Calculated properties

Task: estimate the DD-PBE0 on HSE06 geometries result for H_i in cubic Y2O3 (Ia-3, No. 206) (charge 0, spin 1/2, about C3 symmetry, nucleus: Y with 6 O at 2.27 to 2.29 Å, 4.38 Å from the atom with the most spin, mean of 3 alike) (remark: this charge is never the stable one; the isotropic part lacks core polarization).
Answer: isotropic ⁸⁹Y hyperfine coupling a -2.76 MHz and axial ⁸⁹Y hyperfine coupling b (A∥ = a + 2b) -0.42 MHz